Relaxed structures from a DFT study of the reaction SiH3N(CH3)2* → N(CH3)2* + SiH3* on Si-terminated TaSi2(10-12) precovered with 6.5 I per nm²

They can include metastable forms and reference structures, such as a clean host or a free molecule. Learned potentials proposed many of the starting structures, and made any amorphous part.

A slab (I10Si60Ta27), relaxed in rev-vdW-DF2 with the first 45 atoms held:
97
Lattice="14.3049 0 0 -4.6427 10.6756 0 0 0 27.5" pbc="T T F"
Si 10.787 1.638 6
Si 6.519 2.264 6.038
Si -0.298 5.197 6
Si 9.74 5.822 6.038
Si 2.923 8.755 6
Si -1.344 9.381 6.038
Si 13.721 0.529 6.488
Si 2.636 4.087 6.488
Si 5.857 7.646 6.488
Ta 8.317 0.564 6.88
Si 4.068 1.101 6.86
Ta 11.538 4.123 6.88
Si 7.289 4.66 6.86
Ta 0.454 7.681 6.88
Si 10.509 8.218 6.86
Ta 0.257 3.004 7.31
Ta 3.478 6.563 7.31
Ta 6.698 10.121 7.31
Ta 1.67 0.107 7.74
Ta 4.891 3.665 7.74
Ta 8.112 7.224 7.74
Si 9.069 3.049 7.759
Si -2.015 6.607 7.759
Si 1.205 10.166 7.759
Si 12.182 1.921 8.132
Si 1.098 5.48 8.132
Si 4.319 9.038 8.132
Si 6.761 2.045 8.581
Si 2.493 2.671 8.62
Si 9.981 5.604 8.581
Si 5.714 6.229 8.62
Si -1.103 9.162 8.581
Si 8.935 9.788 8.62
Si 9.695 0.936 9.069
Si -1.389 4.494 9.069
Si 1.831 8.053 9.069
Si 0.042 1.508 9.442
Si 3.263 5.067 9.442
Si 6.483 8.625 9.442
Ta 4.291 0.971 9.461
Ta 7.512 4.53 9.461
Ta 10.733 8.088 9.461
Ta 10.536 3.411 9.891
Ta -0.548 6.97 9.891
Ta 2.672 10.528 9.891
Ta 11.941 0.538 10.32
Si 5.054 3.472 10.298
Ta 0.866 4.101 10.282
Si 8.26 6.979 10.3
Ta 4.08 7.637 10.276
Si -2.829 10.575 10.318
Si 8.214 2.313 10.701
Si 11.405 5.872 10.681
Si 0.326 9.427 10.678
Si 2.603 2.423 11.143
Si 1.698 6.613 11.138
Si 12.783 3.071 11.182
Si 5.895 6.02 11.201
Si 9.065 9.521 11.165
Si 4.916 10.207 11.158
Si 5.772 1.288 11.652
Si 8.909 4.896 11.689
Si -2.167 8.435 11.709
Ta 6.681 8.533 12.008
Ta 0.273 1.431 12.125
Ta 3.504 4.986 12.093
Si 10.43 1.904 12.206
Si -0.692 5.446 12.176
Si 2.53 9.002 12.178
Ta 3.286 0.227 12.4
Ta 6.536 3.803 12.358
Ta 9.752 7.327 12.352
Ta 7.952 0.832 12.845
Ta 11.149 4.435 12.814
Ta 0.085 7.974 12.799
Si 4.191 2.623 12.921
Si 1.123 4.057 12.927
Si 4.306 7.498 12.88
Si 12.314 0.199 13.018
Si -3.768 9.782 13.039
Si 7.383 6.283 13.112
Si 8.789 3.178 13.502
Si -2.249 6.728 13.502
Si 0.923 10.301 13.508
Si 5.04 9.735 13.73
Si 2.065 6.591 13.768
Si -1.152 3.113 13.878
I 1.956 1.382 14.728
I 5.005 4.431 14.759
I 9.521 8.507 15.091
I 12.021 1.113 15.518
I 9.9 4.361 15.491
I -1.045 7.803 15.49
I 6.763 0.612 15.55
I 5.488 8.886 16.129
I -0.225 3.994 16.192
I 2.512 6.587 16.286
